hexagonal LiBa₂AgP₂ [P-6m2], (11-20) slab, 4.4 Å thick | N12 (remark: doubtful: it includes the strain energy of another functional's geometry) | γ_surf 0.5 J/m²
Y2Pd2In [P4/mbm], (100) surface, 7.7 Å film | DFT-PBEsol | γ_surf 1.5 J/m²
trigonal Pt₇Ni₂ [P-31m], (11-20) slab, 7.1 Å thick | EAM (force field) | γ_surf 2.5 J/m²
orthorhombic Cu₂BSe₃ [Cmc2₁], (100) slab, 5.5 Å thick | DFT-r2SCAN | γ_surf 0.4 J/m²
tetragonal Ta₅Ru [P4/mmm], (110) slab, 9.1 Å thick | DFT-HSE06 (remark: doubtful: it includes the strain energy of another functional's geometry) | γ_surf 2.9 J/m²
tetragonal Ba₂HfSe₄ [I4/mmm], (100) slab, 10.2 Å thick | HISS (remark: doubtful: it includes the strain energy of another functional's geometry) | γ_surf 0.4 J/m²
tetragonal BaRh₂B₂ [I4/mmm], (101) slab, 7.3 Å thick | HISS+SOC (remark: doubtful: it includes the strain energy of another functional's geometry) | γ_surf 1.5 J/m²
orthorhombic Ba₂AuSe [Pmmn], (100) slab, 9.1 Å thick | DFT (LDA) (remark: doubtful: it includes the strain energy of another functional's geometry) | γ_surf 0.7 J/m²
Ca2Zn3In [Cm], (010) surface, 9.1 Å film | MACE-MPA-0 (machine-learned potential) | γ_surf 0.8 J/m²
tetragonal BeHg₃Te₄ [I-42m], (100) slab, 6.3 Å thick | PET-OMAD-S (machine-learned potential) | γ_surf 0.4 J/m²
simple cubic polonium, (311) slab, 8.0 Å thick | DFT-PBEsol | γ_surf 0.3 J/m²
Ga3NPSb [Imm2], (100) surface, 7.3 Å film | r²SCAN+D3(BJ)-ATM | γ_surf 0.6 J/m²
orthorhombic BaBF₅ [Pmn2₁], (100) slab, 5.0 Å thick | PBEsol+D3 (remark: doubtful: it includes the strain energy of another functional's geometry) | γ_surf 0.4 J/m²
monoclinic Ir₂Co₂NiAl₅ [P2/m], (110) slab, 5.3 Å thick | BEEF-vdW (remark: doubtful: it includes the strain energy of another functional's geometry) | γ_surf 2.5 J/m²
Ru2NiAl3 [P4/mmm], (110) surface, 6.3 Å film | PET-OMat-S (machine-learned potential) | γ_surf 2.0 J/m²
monoclinic SrAgVTe₃ [P2₁/m], (100) slab, 7.6 Å thick | mBEEF (remark: doubtful: it includes the strain energy of another functional's geometry) | γ_surf 0.4 J/m²
tetragonal BaIr₂BAs [I4mm], (100) slab, 6.0 Å thick | DFT-r2SCAN | γ_surf 1.3 J/m²
rhombohedral LaNiAl₄Ge₂ [R-3m], (10-10) slab, 4.7 Å thick | DFT-HSE06 (remark: doubtful: it includes the strain energy of another functional's geometry) | γ_surf 1.3 J/m²
CoPd3Ni4 [I4/mmm], (100) surface, 3.7 Å film | DFT-PBEsol | γ_surf 2.2 J/m²
orthorhombic KO (dipotassium peroxide) [Cmce], (110) slab, 4.8 Å thick | PBEsol+D3(BJ) (remark: doubtful: it includes the strain energy of another functional's geometry) | γ_surf 0.5 J/m²
MnAl [Pm-3m], (110) surface, 6.2 Å film | MACE-MPA-0 (machine-learned potential) | γ_surf 1.7 J/m²
rhombohedral V₂RhC [R3m], (11-20) slab, 8.5 Å thick | DFT-r2SCAN | γ_surf 3.0 J/m²
orthorhombic ScNbB₃ [Cmcm], (001) slab, 9.3 Å thick | DFT-HSE06 (remark: doubtful: it includes the strain energy of another functional's geometry) | γ_surf 3.5 J/m²
orthorhombic CrRu₂ [Pnma], (100) slab, 7.7 Å thick | r²SCAN+rVV10 (remark: doubtful: it includes the strain energy of another functional's geometry) | γ_surf 3.5 J/m²
orthorhombic Pd₅Au [Cmmm], (100) slab, 7.8 Å thick | DFT-PBEsol | γ_surf 1.8 J/m²
rhombohedral Sc₄Ag₂ZnGa [R-3m], (11-20) slab, 4.7 Å thick | DFT-HSE06 (remark: doubtful: it includes the strain energy of another functional's geometry) | γ_surf 1.3 J/m²
monoclinic KLiZnO₂ [C2/m], (110) slab, 9.4 Å thick | OFR2 (remark: doubtful: it includes the strain energy of another functional's geometry) | γ_surf 1.0 J/m²
hexagonal K₆AsBi [P-6m2], (11-20) slab, 5.9 Å thick | DFT-PBEsol | γ_surf 0.2 J/m²
tetragonal Ti₂Ni₂AlBi [I-42d], (110) slab, 8.3 Å thick | MACE-MPA-0 (machine-learned potential) | γ_surf 1.3 J/m²
tetragonal CaPt₂Ga₂ [I4/mmm], (100) slab, 6.1 Å thick | DFT-r2SCAN | γ_surf 1.1 J/m²
Cr3Pd7 [C2/m], (100) surface, 13.5 Å film | PET-OMat-S (machine-learned potential) (remark: not the ground state) | γ_surf 1.7 J/m²
pyrite-type platinic oxide, (001) slab, 9.8 Å thick | DFT-PBEsol | γ_surf 1.6 J/m²